Calculated properties

Compound; Space group; Theory; Result
LaCu3Al4O12; Im-3; hybrid DFT (HSE06); calculated Eg^dir 2.82 eV
CsRbTa4O10F2; I-4m2; hybrid DFT (HSE06); calculated energy band gap 5.15 eV
CsPaSb2; P-3m1; r2SCAN+rVV10; net magnetization 0.00 μB/atom
cubic perovskite BaVO3; -; DFT (r2SCAN); "largest site-resolved magnetic moment 0.87 μB; magnetisation μ0M 0.19 T; absolute spin polarisation at the Fermi level 100 %; min(E_non-FM) − EFM 13 meV per magnetic atom"